Computed values

| compound | symmetry | system | functional | remark | result | measured |
|---|---|---|---|---|---|---|
| trigonal Ca2In2S5 | P-3m1, trigonal | -1.6% biaxial strain in the (0001) plane | HSE06+D3 | without LO-TO splitting | highest zone-center phonon 432 cm⁻¹ | - |
| CsCl-type TiRu | - | +4.5% shear strain between [001] and [110] | LDA | - | lowest optical phonon at the zone centre (negative if imaginary) 223.8 cm⁻¹ | - |
| 1T-VS2 | - | - | r2SCAN+rVV10 | - | volume 17.6 Å³ per atom | - |
| orthorhombic ordered Ga0.2Al0.8N | Imm2, orthorhombic | - | r²SCAN | - | formation energy -1.42 eV per atom | - |
| cubic Ce3GaN | Pm-3m, cubic | - | r²SCAN | doubtful; without LO-TO splitting | highest zone-center phonon 361 cm⁻¹ | - |
| orthorhombic Sb2Te3 | Fdd2, orthorhombic | - | LDA | doubtful: the gap is so narrow that the bands may be inverted | electron effective mass 0.15 electron masses | - |
| tetragonal WPt | P4/nmm, tetragonal | - | HSE | without LO-TO splitting | highest zone-center phonon 229 cm⁻¹ | - |
| trigonal YAlN2 | P3m1, trigonal | - | GGA-PBEsol | - | volume 14.1 Å³ per atom | - |
| orthorhombic MgCd3SeTe3 | Pmm2, orthorhombic | - | GGA-PBEsol | doubtful | mean electronic relative permittivity 7.788; long-wavelength refractive index (mean over directions) 2.791 | - |
| trigonal Ga6PAs2Sb3 | P3m1, trigonal | - | GGA-PBEsol | - | formation energy -0.18 eV per atom | - |
| rhombohedral Ca2AuN | R3m, rhombohedral | on the lattice of Sr2AuN | HSE | doubtful: the result may have an error that comes from the set-up or the analysis | computed band gap 0.82 eV | - |
| tetragonal Pt2CuAl | I4/mmm, tetragonal | - | r²SCAN | - | formation energy -0.76 eV per atom | - |
| delafossite ScCuO2 | R-3m, rhombohedral | -1.6% uniaxial strain along [1-100] | r²SCAN | - | lowest optical phonon at the zone centre (negative if imaginary) 137.7 cm⁻¹; mean electronic relative permittivity 5.536; long-wavelength refractive index (mean over directions) 2.353 | - |
| Ta2NbCo6Cu3 | Immm | - | GGA-PBEsol | - | formation energy -0.13 eV per atom | - |
| Sc3AuGa2 | P4/mmm | - | r²SCAN | - | formation energy -0.73 eV per atom | - |
| Li2NaTaS4 | P-42m | - | r²SCAN | - | static dielectric constant 3.6 | - |
| trigonal NbVW | P-3m1, trigonal | +5.4% shear strain between [0001] and [1-100] | HISS | doubtful: it relaxed to a cell whose proportions differ from the given one's by over 8% | lowest optical phonon at the zone centre (negative if imaginary) 120.9 cm⁻¹ | - |
| orthorhombic Ba3Sr4O7 | Immm, orthorhombic | - | MACE-MPA-0 (machine-learned potential) | - | formation energy -2.71 eV per atom | - |
| Pb3Bi2Se6 | R-3m | - | rev-vdW-DF2 | - | formation energy -0.51 eV per atom | - |
| tetragonal AlP | P4_2/mnm, tetragonal | +1.5% biaxial strain in the (100) plane | SevenNet-0 (machine-learned potential) | - | energy relative to the unstrained cell 2.976 meV/atom; mean in-plane stress, positive in tension 1.650 GPa | - |
| Cs3Ag3As2 | R-3m | - | MVS | - | electron effective mass 0.43 electron masses | - |
| Ba2Cu2Cd2S5 | C2/m | -2% uniaxial strain along [001] | r2SCAN+rVV10 | - | volume 22.4 Å³ per atom | - |
| fcc Ag | - | +3% biaxial strain in the (111) plane, other dimensions held | HSE | - | computed band gap 0.00 eV | unstrained Ag (Fm-3m): band gap = 0 eV (a metal, no gap) |
| monoclinic SrCd2Br5Cl | Cm, monoclinic | - | GGA-PBEsol | - | bulk modulus 9 GPa | - |
| tetragonal ordered Ta1.5Nb0.5W | P4/mmm, tetragonal | - | SevenNet-l3i5 (machine-learned potential) | - | bulk modulus 211 GPa | - |
| orthorhombic Mg2PtAg | Cmmm, orthorhombic | - | HSE | - | formation energy -0.59 eV per atom | - |
| hexagonal BaZn2 | P6/mmm, hexagonal | - | r2SCAN+SOC | - | density of states within about 0.4 eV of the Fermi level 0.788 states/eV per atom | - |
| trigonal HfPt3S8 | P-3m1, trigonal | -3% biaxial strain in the (0001) plane | optB88-vdW | - | volume 19.6 Å³ per atom | - |
| trigonal WVC | P-3m1, trigonal | - | PET-MAD-S 1.6 (machine-learned potential) | - | elastic constant C44 95.52 GPa; Poisson's ratio (Hill average) 0.290; longitudinal speed of sound in a polycrystal 6.142 km/s; transverse speed of sound in a polycrystal 3.339 km/s; elastic Debye temperature 489.4 K | - |
| cubic RuNi3Al4 | Im-3m, cubic | - | r²SCAN | - | electron-phonon coupling constant λ 0.241; electrons' mean free path at 300 K 10.38 nm | - |
| tetragonal KAu2P2 | I4/mmm, tetragonal | - | GGA-PBEsol | - | density of states within about 0.2 eV of the Fermi level 0.240 states/eV per atom; shear modulus (Hill average) 25.65 GPa; Young's modulus (Hill average) 69.81 GPa; elastic constant C11 109.5 GPa; elastic constant C12 69.79 GPa; elastic constant C13 66.11 GPa | - |
| monoclinic Rh4As4SO3 | Cm, monoclinic | - | GGA-PBEsol | - | lowest optical phonon at the zone centre (negative if imaginary) 119.4 cm⁻¹ | - |